{"compound": "gas-phase reaction GeBr4 → GeBr3 + Br", "method": "a collision-limit estimate on ωB97M(2)//PBE0-D3(BJ)", "remark": "not checked against measurements", "upper limit of log10 k∞ (k∞ in s⁻¹) at 200 °C": -15.7, "upper limit of log10 k∞ (k∞ in s⁻¹) at 300 °C": -9.9, "upper limit of log10 k∞ (k∞ in s⁻¹) at 400 °C": -5.8}
{"compound": "the gas-phase reaction ZrCl3(OMe) → ZrCl3 + OMe", "method": "a collision-limit estimate on ωB97M-V//PBE0-D3(BJ)", "remark": "not checked against measurements", "upper limit of log10 k∞ (k∞ in s⁻¹) at 200 °C": -34.2, "upper limit of log10 k∞ (k∞ in s⁻¹) at 300 °C": -25.0, "upper limit of log10 k∞ (k∞ in s⁻¹) at 400 °C": -18.5}
{"compound": "gas-phase reaction Si(OEt)4 → Si(OEt)3 + OEt", "method": "a collision-limit estimate on ωB97M(2)//PBE0-D3(BJ)", "remark": "not checked against measurements", "upper limit of log10 k∞ (k∞ in s⁻¹) at 200 °C": -35.6, "upper limit of log10 k∞ (k∞ in s⁻¹) at 300 °C": -25.6, "upper limit of log10 k∞ (k∞ in s⁻¹) at 400 °C": -18.5}
{"compound": "the gas-phase reaction Cu(acnac) → Cu + acnac", "system": "acnac: 4-methylamino-3-penten-2-onato", "method": "a collision-limit estimate on PBE0-D3(BJ)", "remark": "not checked against measurements", "upper limit of log10 k∞ (k∞ in s⁻¹) at 200 °C": -17.6, "upper limit of log10 k∞ (k∞ in s⁻¹) at 300 °C": -11.5, "upper limit of log10 k∞ (k∞ in s⁻¹) at 400 °C": -7.2}
{"compound": "gas-phase reaction Si(NMe2)(OH)3 → Si(OH)3 + NMe2", "method": "a collision-limit estimate on ωB97M(2)//PBE0-D3(BJ)", "remark": "not checked against measurements", "upper limit of log10 k∞ (k∞ in s⁻¹) at 200 °C": -27.8, "upper limit of log10 k∞ (k∞ in s⁻¹) at 300 °C": -19.6, "upper limit of log10 k∞ (k∞ in s⁻¹) at 400 °C": -13.7}
{"compound": "the gas-phase reaction [GeH2]2 → 2 GeH2", "method": "a collision-limit estimate on PBE0-D3(BJ)", "remark": "not checked against measurements", "upper limit of log10 k∞ (k∞ in s⁻¹) at 200 °C": -4.6, "upper limit of log10 k∞ (k∞ in s⁻¹) at 300 °C": -0.9, "upper limit of log10 k∞ (k∞ in s⁻¹) at 400 °C": 1.7}
{"compound": "gas-phase reaction Si(OH)(OtBu)3 → Si(OtBu)3 + OH", "method": "a collision-limit estimate on ωB97M-V//PBE0-D3(BJ)", "remark": "not checked against measurements", "upper limit of log10 k∞ (k∞ in s⁻¹) at 200 °C": -45.8, "upper limit of log10 k∞ (k∞ in s⁻¹) at 300 °C": -34.6, "upper limit of log10 k∞ (k∞ in s⁻¹) at 400 °C": -26.8}
{"compound": "gas-phase reaction Sc(NMe2)3 → Sc(NMe2)2 + NMe2", "method": "a collision-limit estimate on r2SCAN-D4//PBE0-D3(BJ)", "remark": "not checked against measurements", "upper limit of log10 k∞ (k∞ in s⁻¹) at 200 °C": -17.5, "upper limit of log10 k∞ (k∞ in s⁻¹) at 300 °C": -10.9, "upper limit of log10 k∞ (k∞ in s⁻¹) at 400 °C": -6.4}
{"compound": "the gas-phase reaction [ZnHI]2 → 2 ZnHI", "method": "a collision-limit estimate on ωB97M-V//PBE0-D3(BJ)", "remark": "not checked against measurements", "upper limit of log10 k∞ (k∞ in s⁻¹) at 200 °C": 9.7, "upper limit of log10 k∞ (k∞ in s⁻¹) at 300 °C": 10.9, "upper limit of log10 k∞ (k∞ in s⁻¹) at 400 °C": 11.8}
{"compound": "gas-phase reaction ScCp2(OMe) → ScCp2 + OMe", "method": "a collision-limit estimate on CCSD(T)//PBE0-D3(BJ)", "remark": "not checked against measurements", "upper limit of log10 k∞ (k∞ in s⁻¹) at 200 °C": -31.2, "upper limit of log10 k∞ (k∞ in s⁻¹) at 300 °C": -22.5, "upper limit of log10 k∞ (k∞ in s⁻¹) at 400 °C": -16.3}
{"compound": "gas-phase reaction Pt(CO)3(py) → Pt(CO)2(py) + CO", "system": "py: pyridine", "method": "a collision-limit estimate on r2SCAN-D4//PBE0-D3(BJ)", "remark": "not checked against measurements", "upper limit of log10 k∞ (k∞ in s⁻¹) at 200 °C": 8.6, "upper limit of log10 k∞ (k∞ in s⁻¹) at 300 °C": 10.2, "upper limit of log10 k∞ (k∞ in s⁻¹) at 400 °C": 11.3}
{"compound": "gas-phase reaction In(nPr)3 → In(nPr)2 + nPr", "method": "a collision-limit estimate on CCSD(T)//PBE0-D3(BJ)", "remark": "not checked against measurements", "upper limit of log10 k∞ (k∞ in s⁻¹) at 200 °C": -6.8, "upper limit of log10 k∞ (k∞ in s⁻¹) at 300 °C": -2.0, "upper limit of log10 k∞ (k∞ in s⁻¹) at 400 °C": 1.5}
{"compound": "gas-phase reaction TaO(OH)3 → TaO(OH)2 + OH", "method": "a collision-limit estimate on ωB97M(2)//PBE0-D3(BJ)", "remark": "not checked against measurements", "upper limit of log10 k∞ (k∞ in s⁻¹) at 200 °C": -39.5, "upper limit of log10 k∞ (k∞ in s⁻¹) at 300 °C": -29.4, "upper limit of log10 k∞ (k∞ in s⁻¹) at 400 °C": -22.3}
{"compound": "gas-phase reaction MoCl5(SMe2) → MoCl5 + Me2S", "method": "a collision-limit estimate on PBE0-D3(BJ)", "remark": "not checked against measurements", "upper limit of log10 k∞ (k∞ in s⁻¹) at 200 °C": 8.8, "upper limit of log10 k∞ (k∞ in s⁻¹) at 300 °C": 10.4, "upper limit of log10 k∞ (k∞ in s⁻¹) at 400 °C": 11.6}
{"compound": "gas-phase reaction SiH3(tBu) → SiH3 + tBu", "method": "a collision-limit estimate on PBE0-D3(BJ)", "remark": "not checked against measurements", "upper limit of log10 k∞ (k∞ in s⁻¹) at 200 °C": -14.3, "upper limit of log10 k∞ (k∞ in s⁻¹) at 300 °C": -8.4, "upper limit of log10 k∞ (k∞ in s⁻¹) at 400 °C": -4.3}
{"compound": "the gas-phase reaction AsH2(NEtMe) → AsH2 + NEtMe", "method": "a collision-limit estimate on PBE0-D3(BJ)", "remark": "not checked against measurements", "upper limit of log10 k∞ (k∞ in s⁻¹) at 200 °C": -4.3, "upper limit of log10 k∞ (k∞ in s⁻¹) at 300 °C": -0.3, "upper limit of log10 k∞ (k∞ in s⁻¹) at 400 °C": 2.5}
{"compound": "gas-phase reaction TaF4I → TaF4 + I", "method": "a collision-limit estimate on PBE0-D3(BJ)", "remark": "not checked against measurements", "upper limit of log10 k∞ (k∞ in s⁻¹) at 200 °C": -12.1, "upper limit of log10 k∞ (k∞ in s⁻¹) at 300 °C": -7.1, "upper limit of log10 k∞ (k∞ in s⁻¹) at 400 °C": -3.6}
{"compound": "gas-phase reaction GeCl2(NH2Me) → GeCl2 + MeNH2", "method": "a collision-limit estimate on r2SCAN-D4//PBE0-D3(BJ)", "remark": "not checked against measurements", "upper limit of log10 k∞ (k∞ in s⁻¹) at 200 °C": 6.0, "upper limit of log10 k∞ (k∞ in s⁻¹) at 300 °C": 8.1, "upper limit of log10 k∞ (k∞ in s⁻¹) at 400 °C": 9.5}
{"compound": "gas-phase reaction LaCl3(PH3) → LaCl3 + PH3", "method": "a collision-limit estimate on r2SCAN-D4//PBE0-D3(BJ)", "remark": "not checked against measurements", "upper limit of log10 k∞ (k∞ in s⁻¹) at 200 °C": 10.2, "upper limit of log10 k∞ (k∞ in s⁻¹) at 300 °C": 11.4, "upper limit of log10 k∞ (k∞ in s⁻¹) at 400 °C": 12.2}
{"compound": "gas-phase reaction ZrPh4 → ZrPh3 + Ph", "method": "a collision-limit estimate on r2SCAN-D4//PBE0-D3(BJ)", "remark": "not checked against measurements", "upper limit of log10 k∞ (k∞ in s⁻¹) at 200 °C": -16.2, "upper limit of log10 k∞ (k∞ in s⁻¹) at 300 °C": -9.9, "upper limit of log10 k∞ (k∞ in s⁻¹) at 400 °C": -5.5}
{"compound": "gas-phase reaction Pt(CO)3(PEt3) → Pt(CO)2(PEt3) + CO", "method": "a collision-limit estimate on ωB97M-V//PBE0-D3(BJ)", "remark": "not checked against measurements; at the collision or kT/h limit", "upper limit of log10 k∞ (k∞ in s⁻¹) at 300 °C": 13.1, "upper limit of log10 k∞ (k∞ in s⁻¹) at 400 °C": 13.1}
{"compound": "the gas-phase reaction GeEt3 → GeEt2 + Et", "method": "a collision-limit estimate on r2SCAN-D4//PBE0-D3(BJ)", "remark": "not checked against measurements", "upper limit of log10 k∞ (k∞ in s⁻¹) at 200 °C": -1.0, "upper limit of log10 k∞ (k∞ in s⁻¹) at 300 °C": 2.7, "upper limit of log10 k∞ (k∞ in s⁻¹) at 400 °C": 5.2}
{"compound": "the gas-phase reaction AlCl2(NC4H8) → AlCl2 + NC4H8", "system": "NC4H8: pyrrolidino", "method": "a collision-limit estimate on ωB97M-V//PBE0-D3(BJ)", "remark": "not checked against measurements", "upper limit of log10 k∞ (k∞ in s⁻¹) at 200 °C": -23.3, "upper limit of log10 k∞ (k∞ in s⁻¹) at 300 °C": -15.8, "upper limit of log10 k∞ (k∞ in s⁻¹) at 400 °C": -10.5}
{"compound": "the gas-phase reaction ZnCl(NHtBu) → ZnCl + NHtBu", "method": "a collision-limit estimate on CCSD(T)//PBE0-D3(BJ)", "remark": "not checked against measurements", "upper limit of log10 k∞ (k∞ in s⁻¹) at 200 °C": -19.0, "upper limit of log10 k∞ (k∞ in s⁻¹) at 300 °C": -12.5, "upper limit of log10 k∞ (k∞ in s⁻¹) at 400 °C": -7.8}
{"compound": "gas-phase reaction ZrCl3(OEt) → ZrCl3 + OEt", "method": "a collision-limit estimate on CCSD(T)//PBE0-D3(BJ)", "remark": "not checked against measurements", "upper limit of log10 k∞ (k∞ in s⁻¹) at 200 °C": -35.5, "upper limit of log10 k∞ (k∞ in s⁻¹) at 300 °C": -26.0, "upper limit of log10 k∞ (k∞ in s⁻¹) at 400 °C": -19.3}
{"compound": "the gas-phase reaction AsF2 → AsF + F", "method": "a collision-limit estimate on PBE0-D3(BJ)", "remark": "not checked against measurements", "upper limit of log10 k∞ (k∞ in s⁻¹) at 200 °C": -32.0, "upper limit of log10 k∞ (k∞ in s⁻¹) at 300 °C": -23.6, "upper limit of log10 k∞ (k∞ in s⁻¹) at 400 °C": -17.7}
{"compound": "the gas-phase reaction ZnMe(OiPr) → Zn(OiPr) + Me", "method": "a collision-limit estimate on r2SCAN-D4//PBE0-D3(BJ)", "remark": "not checked against measurements", "upper limit of log10 k∞ (k∞ in s⁻¹) at 200 °C": -14.6, "upper limit of log10 k∞ (k∞ in s⁻¹) at 300 °C": -8.9, "upper limit of log10 k∞ (k∞ in s⁻¹) at 400 °C": -4.9}
{"compound": "gas-phase reaction MoCl3(NMe2)2 → MoCl3(NMe2) + NMe2", "method": "a collision-limit estimate on ωB97M-V//PBE0-D3(BJ)", "remark": "not checked against measurements; unsure, as CCSD(T) disagrees", "upper limit of log10 k∞ (k∞ in s⁻¹) at 200 °C": 0.4, "upper limit of log10 k∞ (k∞ in s⁻¹) at 300 °C": 3.7, "upper limit of log10 k∞ (k∞ in s⁻¹) at 400 °C": 6.0}
{"compound": "gas-phase reaction MgHCl → MgCl + H", "method": "a collision-limit estimate on r2SCAN-D4//PBE0-D3(BJ)", "remark": "not checked against measurements", "upper limit of log10 k∞ (k∞ in s⁻¹) at 200 °C": -14.3, "upper limit of log10 k∞ (k∞ in s⁻¹) at 300 °C": -9.0, "upper limit of log10 k∞ (k∞ in s⁻¹) at 400 °C": -5.3}
{"compound": "the gas-phase reaction ZnMeBr → ZnMe + Br", "method": "a collision-limit estimate on CCSD(T)//PBE0-D3(BJ)", "remark": "not checked against measurements", "upper limit of log10 k∞ (k∞ in s⁻¹) at 200 °C": -28.6, "upper limit of log10 k∞ (k∞ in s⁻¹) at 300 °C": -20.8, "upper limit of log10 k∞ (k∞ in s⁻¹) at 400 °C": -15.2}
{"compound": "gas-phase reaction AlEt3(OMe2) → AlEt3 + Me2O", "method": "a collision-limit estimate on r2SCAN-D4//PBE0-D3(BJ)", "remark": "not checked against measurements", "upper limit of log10 k∞ (k∞ in s⁻¹) at 200 °C": 8.9, "upper limit of log10 k∞ (k∞ in s⁻¹) at 300 °C": 10.5, "upper limit of log10 k∞ (k∞ in s⁻¹) at 400 °C": 11.6}
{"compound": "gas-phase reaction Si(allyl)H3 → SiH3 + allyl", "method": "a collision-limit estimate on ωB97M(2)//PBE0-D3(BJ)", "remark": "not checked against measurements", "upper limit of log10 k∞ (k∞ in s⁻¹) at 200 °C": -15.9, "upper limit of log10 k∞ (k∞ in s⁻¹) at 300 °C": -10.0, "upper limit of log10 k∞ (k∞ in s⁻¹) at 400 °C": -5.9}